Computed values

## P-3m1 Ta2C(01-11) on Fm-3m PbS(100)
r2SCAN+rVV10 results
remark: this method failed a lab check: work of separation
ideal work of separation (W$_{sep}$): 2.01 J m⁻²

## Fddd Ag2SeO4(001) on R3m InSe(0001)
r2SCAN+rVV10 results
ideal work of separation (W$_{sep}$): 0.34 J m⁻²
shortest interatomic distance across the interface: 2.93 Å
interfacial dipole shift: 0.73 eV

## Pnma SrCaGe(001) covered by P6$_{3}$mc CdS(0001)A
r2SCAN+rVV10 results
ideal work of separation (W$_{sep}$): 1.32 J m⁻²
shortest interatomic distance across the interface: 2.62 Å
interfacial dipole shift: 1.16 eV

## Cu(001) coating on ThO$_{2}$(111)
r2SCAN+rVV10 results
remark: this method failed a lab check: a work of adhesion's change between two substrates
separation work: 1.04 J m⁻²
effective work of adhesion min(W$_{sep}$, 2γ_metal): 1.04 J m⁻²
θ$_{c}$: 119 °

## Al(111) coating on ZrSi(210)
r2SCAN+rVV10 results
separation work: 2.32 J m⁻²
effective work of adhesion min(W$_{sep}$, 2γ_metal): 2.06 J m⁻²
θ$_{c}$: 0 °
equilibrium interfacial distance d$_{0}$: 2.02 Å

## Pm-3m FeRh(111) on R-3m Sb2Te2Se(0001)
r2SCAN+rVV10 results
remark: this method failed a lab check: work of separation
ideal work of separation (W$_{sep}$): 1.72 J m⁻²

## C2/c ZnSiO$_{3}$(110) covered by Fm$\bar{3}$m LiBr(110)
r2SCAN+rVV10 results
ideal work of separation (W$_{sep}$): 0.81 J m⁻²
shortest interatomic distance across the interface: 1.84 Å
interfacial dipole shift: -0.74 eV

## Pnma Ca$_{3}$SiO(110) covered by P6$_{3}$/mmc La(0001)
r2SCAN+rVV10 results
remark: this method failed a lab check: work of separation
ideal work of separation (W$_{sep}$): 1.25 J m⁻²